Simulation summary

Task: estimate the r2SCAN meta-GGA result for NbIrSi (Pnma).
Answer: Vzz at the Nb nucleus -5.31 ×10²¹ V/m², η of the EFG at Nb 0.20, absolute value of eQV_zz/h at the niobium nucleus 41.1 MHz, highest pure quadrupole resonance frequency of niobium 6.83 MHz, Vzz at the Si nucleus 0.80 ×10²¹ V/m² and η of the EFG at Si 0.47

Q: What does HSE06 hybrid DFT give for Ra2PtCmO6 (Fm-3m)?
A: The calculated bandgap energy is 0.0 eV.

Task: estimate the r2SCAN meta-GGA result for orthorhombic Li₂O₇Se₂ (Pnma).
Answer: electron effective mass mn* (density of states) 0.80 m_0, 300 K effective density of conduction-band states NC 1.8e+19 cm⁻³, energy difference between the first and second conduction bands 0.40 eV, valence-band hole effective mass 7.9 m_0, hole density-of-states effective mass 11 m_0 and effective DOS Nv (T = 300 K) 9.4e+20 cm⁻³

Task: estimate the r2SCAN+rVV10 result for monoclinic InLiSTe (Cc).
Answer: conduction-band effective mass 0.29 m_0

Task: estimate the r2SCAN meta-GGA result for orthorhombic Al₂CrTi₃ (Cmmm).
Answer: unscreened Drude plasma frequency ħω_p 1.60 eV, lowest plasmon energy ħω_pl 16.88 eV, solar absorptance of an opaque sample 42 %, VLT (10 nm film) 14 %, width of the hyperbolic frequency range 0.00 eV and mean ε2 over 800–2500 nm (interband only, no Drude term) 33

Q: What does r2SCAN meta-GGA give for rhombohedral IrLa₆O₁₂ (R-3)?
A: The O 2p PDOS per atom integrated over occupied states is 4.8 and the normalized first moment of the occupied O 2p projected density of states about the VBM is -1.77 eV.

Q: What does r2SCAN+rVV10 give for alpha-Bi₂Mg₃ (P-3m1)?
A: The convex hull distance ΔE_hull is 0.0 meV per atom, the energy of cohesion is 2.42 eV per atom, the mass per unit volume is 5.91 g/cm³ and the energy of formation including the spin-orbit interaction is -0.283 eV per atom.
In the lab, it shows a density of 5.94 g/cm³ (hexagonal) and a formation enthalpy of -36.5 kcal/mol.

Q: What does HSE06 hybrid DFT give for orthorhombic Ba₂Se₃ (Cmc2₁)?
A: The calculated direct band gap is 2.10 eV and the calculated fundamental gap including spin–orbit effects is 2.09 eV.

Task: estimate the r2SCAN meta-GGA result for orthorhombic AlCu₃La₃ (Cmcm).
Answer: mean atomic volume 23 Å³/atom

Task: estimate the r2SCAN+U result for CuMg30ZnO32 (P4/mmm).
Answer: μ_Cu 0.71 Bohr magnetons

Q: What does r2SCAN meta-GGA give for potassium rhodizonate (C₃KO₃)?
A: The elastic stiffness constant C11 is 55.4 GPa, the elastic stiffness constant C12 is 14.0 GPa, the elastic stiffness constant C13 is 16.7 GPa, the elastic stiffness constant C22 is 20.2 GPa, the elastic stiffness constant C23 is 13.6 GPa and the elastic stiffness constant C33 is 47.7 GPa.

Task: estimate the r2SCAN meta-GGA result for cubic Fe₄SbZr (F-43m).
Answer: solar absorptance of an opaque sample 41 %, VLT (10 nm film) 15 % and mean ε2 over 800–2500 nm (interband only, no Drude term) 42

Task: estimate the r2SCAN meta-GGA result for orthorhombic Mg₂RhTe (Cmcm).
Answer: volume-specific absorption cross-section σ_abs/V of a small sphere in H₂O (400–700 nm) 17 μm²/μm³ and volume-specific absorption cross-section σ_abs/V of a small sphere in H₂O (700–1350 nm) 9.7 μm²/μm³

Task: estimate the r2SCAN+U result for monoclinic O₈SnV₃ (Cm).
Answer: shear modulus 58.8 GPa, elastic modulus (E) 158 GPa, negative ratio of transverse to axial strain 0.34, mass per unit volume 4.54 g/cm³, bulk modulus −V(∂P/∂V) 164 GPa and universal anisotropy index A^U 0.96

Task: estimate the HSE06 hybrid DFT result for orthorhombic Ba₄GaIr₂O₁₀ (Cmc2₁).
Answer: calculated direct band gap 1.26 eV

Task: estimate the r2SCAN+U result for monoclinic CaFeMgNaO₁₂Si₄ (C2).
Answer: mean atomic volume 11 Å³/atom